Calculated properties

## Ag5Cu4 [I4/mmm], Ni substituting for Cu (8-fold site), 6.25% Ni
HSEsol results
average DOS within approximately ±0.4 eV of the Fermi level: 0.256 states/eV per atom

## AlCuNiZr [P-3m1], neutral Ni vacancy (V_Ni), 32 atoms/cell
BEEF-vdW results
average DOS within approximately ±0.4 eV of the Fermi level: 0.601 states/eV per atom

## NbS4Te4W3 [Pm], substitutional As impurity at the S site (As_S) (site 2 of 4), site fraction 1/8
rVV10 results
average DOS within approximately ±0.4 eV of the Fermi level: 0.484 states/eV per atom

## V-phase AlSc2Si2
SCAN+rVV10 results
average DOS within approximately ±0.4 eV of the Fermi level: 0.342 states/eV per atom

## Ir6Sc5Sn [C2/m], substitutional Nb impurity at the Sc site (Nb_Sc) (site 2 of 3), site fraction 1/10
DFT-r2SCAN results
average DOS within approximately ±0.4 eV of the Fermi level: 0.291 states/eV per atom

## CV3Zr3 [Fd-3m], substitutional Bi impurity at the vanadium site (Bi_V) (site 2 of 2), site fraction 1/12
DFT-HSE06 results
average DOS within approximately ±0.4 eV of the Fermi level: 0.760 states/eV per atom

## Al2C2Ti3V [P-3m1], substitutional P impurity at the C site (P_C) (site 3 of 3), dopant: P, 25%
DFT-r2SCAN results
average DOS within approximately ±0.4 eV of the Fermi level: 0.483 states/eV per atom

## AgF4Mg [P21/c], neutral F vacancy (V_F) (3-fold site), 24 atoms/cell
r²SCAN+SOC results
remark: doubtful: the average over energy may be far from the value at the Fermi level itself, and can even change the other way
average DOS within approximately ±0.4 eV of the Fermi level: 0.345 states/eV per atom

## CaGe2Pt4 [P42/mnm], neutral H at an interstitial site (H_i), 28 atoms/cell
HISS results
average DOS within approximately ±0.4 eV of the Fermi level: 0.312 states/eV per atom

## CoCu [P3m1], substitutional Ni impurity at the Cu site (Ni_Cu) (site 4 of 4), dopant: Ni, 6.25%
DFT-PBEsol results
average DOS within approximately ±0.4 eV of the Fermi level: 0.748 states/eV per atom
degree of spin polarisation around E_F: -48.52 %
total spin magnetic moment of the cell: 25.54 Bohr magnetons
maximum local spin moment: 1.669 Bohr magnetons

## C2CrSc2 [C2/m], substitutional Nb impurity at the Sc site (Nb_Sc) (4-fold site), site fraction 1/12
DFT-PBEsol results
average DOS within approximately ±0.4 eV of the Fermi level: 0.589 states/eV per atom

## As2CrCuSr [I-4m2], substitutional Ca impurity at the Sr site (Ca_Sr), site fraction 1/5
DFT-r2SCAN results
average DOS within approximately ±0.4 eV of the Fermi level: 0.380 states/eV per atom
degree of spin polarisation around E_F: 89.86 %
total spin magnetic moment of the cell: 15 Bohr magnetons
maximum local spin moment: 3.249 Bohr magnetons

## Sc2S [P63mc], Se substituting for S, 1 in 8
DFT-PBEsol results
average DOS within approximately ±0.4 eV of the Fermi level: 0.939 states/eV per atom

## Al4BN4P [Cm]
DFT-r2SCAN results
average DOS within approximately ±0.4 eV of the Fermi level: 0.084 states/eV per atom

## MoS8Ta2V [Pmm2]
HSE06+D3(BJ) results
average DOS within approximately ±0.4 eV of the Fermi level: 0.153 states/eV per atom
degree of spin polarisation around E_F: -2.76 %
maximum local spin moment: 1.485 Bohr magnetons

## PdSb4Si2Ti8 [C2]
DFT-PBEsol results
remark: doubtful: it relaxed to a cell whose proportions differ from the given one's by over 8%
average DOS within approximately ±0.4 eV of the Fermi level: 0.894 states/eV per atom

## NiAu4Zn3 [P4/mmm], neutral Au vacancy (next to 6 Au and 8 Zn), 32-atom cell
r²SCAN+SOC results
average DOS within approximately ±0.4 eV of the Fermi level: 0.429 states/eV per atom

## PtPd3Te8 [C2/m], P substituting for Te (site 2 of 3), 1 in 24
DFT-r2SCAN results
average DOS within approximately ±0.4 eV of the Fermi level: 0.417 states/eV per atom

## Al13Mn4Si4 [I-4m2], substitutional Cu impurity at the Mn site (Cu_Mn), site fraction 1/8
DFT-HSE06 results
average DOS within approximately ±0.4 eV of the Fermi level: 0.311 states/eV per atom
degree of spin polarisation around E_F: 10.13 %
total spin magnetic moment of the cell: 18.13 Bohr magnetons
maximum local spin moment: 3.116 Bohr magnetons

## Ge6Ni6Zr [P-31m], substitutional Ga impurity at the Ge site (Ga_Ge) (site 2 of 3), site fraction 1/18
DFT-r2SCAN results
average DOS within approximately ±0.4 eV of the Fermi level: 0.609 states/eV per atom

## As2FeU [P4/nmm], substitutional Co impurity at the Fe site (Co_Fe), dopant: Co, 25%
DFT (LDA) results
average DOS within approximately ±0.4 eV of the Fermi level: 1.728 states/eV per atom
degree of spin polarisation around E_F: -1.96 %

## Al2Mo5W [P-4m2], substitutional Ti impurity at the W site (Ti_W), site fraction 1/4
r²SCAN+rVV10 results
average DOS within approximately ±0.4 eV of the Fermi level: 0.399 states/eV per atom

## Ge2Hf3 [P4/mbm], substitutional Re impurity at the Ge site (Re_Ge), site fraction 1/12
rev-vdW-DF2 results
average DOS within approximately ±0.4 eV of the Fermi level: 0.636 states/eV per atom

## Al4CoIr2Ni [P4/mmm], neutral Al-on-Ni antisite (Al_Ni), 32 atoms/cell
DFT-PBEsol results
average DOS within approximately ±0.4 eV of the Fermi level: 0.424 states/eV per atom
degree of spin polarisation around E_F: 2.90 %
total spin magnetic moment of the cell: 1.188 Bohr magnetons
maximum local spin moment: 0.422 Bohr magnetons

## Al2In2N3P [Pm], neutral Al vacancy (V_Al) (next to 3 N and 1 P), 32 atoms/cell
r²SCAN+SOC results
average DOS within approximately ±0.4 eV of the Fermi level: 0.241 states/eV per atom

## AuV [P4/nmm], neutral vanadium vacancy (Vac_V), 32 atoms/cell
DFT-r2SCAN results
average DOS within approximately ±0.4 eV of the Fermi level: 0.975 states/eV per atom

## NaRuBi2O6 [R3], Se substituting for O (3-fold site), 1 in 18
DFT-r2SCAN results
average DOS within approximately ±0.4 eV of the Fermi level: 0.463 states/eV per atom

## tetragonal diplatinum silicide, substitutional Ag impurity at the Si site (Ag_Si), site fraction 1/8
mBEEF results
average DOS within approximately ±0.4 eV of the Fermi level: 0.255 states/eV per atom

## As3GeRh6Sr [P-6m2], neutral Sr self-interstitial (Sr_i), 33 atoms/cell
DFT-r2SCAN results
average DOS within approximately ±0.4 eV of the Fermi level: 0.431 states/eV per atom

## HfN2Zr [P-6m2], substitutional Ta impurity at the Hf site (Ta_Hf), dopant: Ta, 25%
HISS results
average DOS within approximately ±0.4 eV of the Fermi level: 0.210 states/eV per atom

## RuNi4 [I4/m]
DFT-PBEsol results
average DOS within approximately ±0.4 eV of the Fermi level: 1.585 states/eV per atom

## InMg2Ru [P63/mmc], substitutional Cd impurity at the In site (Cd_In), site fraction 1/8
MS-B86bl results
average DOS within approximately ±0.4 eV of the Fermi level: 0.526 states/eV per atom